vdW-DF3-opt1 gives rhombohedral ordered RhAl0.625Ga0.375 in #146 (remark: doubtful: it includes the strain energy of another functional's geometry) a relative energy vs. the P1 ordering with 58% heteroatomic pairs of -0.565 meV atom⁻¹.

PET-OMat-S (machine-learned potential) predicts that triclinic ordered FeSi4As1.5P2.5 in #1 (ordered, space group P1, 47% unlike pairs) has a relative energy vs. the P1 ordering with 58% heteroatomic pairs of 5.030 meV atom⁻¹.